## IrHfGe in P6_3mc, neutral Hf on the Ge site (Hf_Ge), supercell of 36 atoms
DFT (PBEsol) results
density of states within about 0.4 eV of the Fermi level: 0.531 states/eV per atom

## ordered Ge0.5Si4.5C in Pmm2, P replacing Si (P_Si) (site 2 of 9), substituted fraction x = 1/36
DFT (LDA) results
density of states within about 0.4 eV of the Fermi level: 0.114 states/eV per atom

## AlCu11 in P-62m
HSEsol results
density of states within about 0.4 eV of the Fermi level: 0.231 states/eV per atom

## AlZn2PdPt2Ti3 in Amm2, neutral Pt vacancy (V_Pt), supercell of 27 atoms
DFT (LDA) results
density of states within about 0.4 eV of the Fermi level: 0.777 states/eV per atom

## B2 CoSi, Re replacing Co (Re_Co), substituted fraction x = 1/16
DFT (PBEsol) results
density of states within about 0.4 eV of the Fermi level: 0.657 states/eV per atom
spin polarisation near the Fermi level: -26.05 %
net spin moment of the cell: 5.957 μB
largest spin moment on one atom: 0.740 μB

## CaAg2ZnF8 in C2/m, neutral Ag vacancy, 24-atom cell
DFT (r2SCAN) results
density of states within about 0.4 eV of the Fermi level: 0.305 states/eV per atom

## Ga3NbZr4 in I4/mcm, Ta replacing Zr (Ta_Zr), 12.5% Ta doping
OFR2 results
density of states within about 0.4 eV of the Fermi level: 0.899 states/eV per atom

## GaIn2Ag9 in P4/mmm, neutral He interstitial (He_i), supercell of 24 atoms
DFT (r2SCAN) results
density of states within about 0.4 eV of the Fermi level: 0.286 states/eV per atom

## AgMgCa4 in P4/mmm, In replacing Mg (In_Mg), 11.1% In doping
r2SCAN+D3(BJ) results
density of states within about 0.4 eV of the Fermi level: 0.820 states/eV per atom

## Al3Ru6NbTi2 in C2/m
hybrid DFT (HSE06) results
density of states within about 0.4 eV of the Fermi level: 0.553 states/eV per atom

## InAl3B4As8 in Cm, C substituting for As (site 7 of 8), 1 in 24
MS-PBEl results
density of states within about 0.4 eV of the Fermi level: 0.085 states/eV per atom

## SrCaRu2Ge2 in P4mm, neutral Ru interstitial, 24-atom cell
LAK results
density of states within about 0.4 eV of the Fermi level: 0.438 states/eV per atom

## ordered Sc1.5In0.5HfN3 in Pm, neutral Hf vacancy (V_Hf) (site 2 of 2), supercell of 24 atoms
r2SCAN+D3(BJ) results
density of states within about 0.4 eV of the Fermi level: 0.002 states/eV per atom

## InPd5 in R32, Zn replacing Pd (Zn_Pd) (next to 2 In and 10 Pd), substituted fraction x = 1/20
hybrid DFT (HSE06) results
remark: doubtful
density of states within about 0.4 eV of the Fermi level: 0.369 states/eV per atom

## GaCrTaC in P-3m1, Ge replacing C (Ge_C) (next to 6 Cr), substituted fraction x = 1/8
HISS results
remark: doubtful: the cells may be in different spin or electronic states, so their differences needn't come from the stated change
density of states within about 0.4 eV of the Fermi level: 0.230 states/eV per atom

## RuI3 in P6_3/mcm, neutral O interstitial (O_i), supercell of 24 atoms
HSE06+D3(BJ) results
remark: doubtful: the cells may differ in a second way, such as a distortion that only some of them made, so their differences needn't come from the stated change
density of states within about 0.4 eV of the Fermi level: 0.088 states/eV per atom

## MoHf2SnS8 in C2/m
r2SCAN-L results
density of states within about 0.4 eV of the Fermi level: 0.402 states/eV per atom

## Ag11Sr3 in C2/m
HSE12s results
density of states within about 0.4 eV of the Fermi level: 0.307 states/eV per atom

## Mn6B2Si in Immm, Ni substituting for Mn (3-fold site), 1 in 24
DFT (PBEsol) results
remark: doubtful
density of states within about 0.4 eV of the Fermi level: 1.043 states/eV per atom
spin polarisation near the Fermi level: 1.83 %
largest spin moment on one atom: 1.067 μB

## Mg9Ca2Sr in R-3m, Sc replacing Ca (Sc_Ca), substituted fraction x = 1/8
DFT (r2SCAN) results
density of states within about 0.4 eV of the Fermi level: 0.581 states/eV per atom

## WNbS2Se2 in P3m1, neutral Nb vacancy (V_Nb) (next to 6 Se), supercell of 48 atoms
DFT (LDA) results
density of states within about 0.4 eV of the Fermi level: 0.315 states/eV per atom

## ordered La7In0.5Al0.5 in P4/mmm
SOGGA results
density of states within about 0.4 eV of the Fermi level: 1.421 states/eV per atom

## ordered TiW0.5Mo0.5Te4 in Pmm2
r2SCAN+rVV10 results
density of states within about 0.4 eV of the Fermi level: 0.639 states/eV per atom

## AlScGe in P4/nmm, neutral Sc interstitial (Sc_i), supercell of 24 atoms
r2SCAN+SOC results
density of states within about 0.4 eV of the Fermi level: 0.498 states/eV per atom

## InAu2Ca in Fm-3m, neutral Au on the In site (Au_In), supercell of 32 atoms
r2SCAN+SOC results
density of states within about 0.4 eV of the Fermi level: 0.345 states/eV per atom

## SnGa3Al2Ag2Ba2 in C2
DFT (PBEsol) results
density of states within about 0.4 eV of the Fermi level: 0.396 states/eV per atom
energy of mixing from BaAgAlGa2 and BaAgAlSn2 in the Imm2 structure: -10.36 meV/atom

## WAl5 in C2/c
r2SCAN+SOC results
density of states within about 0.4 eV of the Fermi level: 0.252 states/eV per atom

## MoNbSSe3 in Pmm2
DFT (LDA) results
density of states within about 0.4 eV of the Fermi level: 0.520 states/eV per atom

## Ga3AgAu4Sr2 in C222
hybrid DFT (HSE06) results
density of states within about 0.4 eV of the Fermi level: 0.364 states/eV per atom

## MoN in P63/mmc, Cl substituting for N, 6.25% Cl
r2SCAN+rVV10 results
density of states within about 0.4 eV of the Fermi level: 0.460 states/eV per atom

## AlCr3Nb2 in R-3m
DFT (r2SCAN) results
density of states within about 0.4 eV of the Fermi level: 0.592 states/eV per atom

## NbTe3, Zr substituting for Nb in a sheet, 1 in 8
DFT (r2SCAN) results
density of states within about 0.4 eV of the Fermi level: 0.407 states/eV per atom